When tetragonal GeSe2 (germanium diselenide) (space group #122) is calculated with LDA (remark: doubtful: it relaxed to a cell whose proportions differ from the given one's by over 8%), the calculated band gap is 1.01 eV. In experiments on GeSe2 (amorphous), the optical gap is 2.18 eV (298 K, Tauc gap). When CsNiH (space group Cmcm) (on the lattice of FrNiH) is calculated with PBEsol, the calculated band gap is 0.00 eV.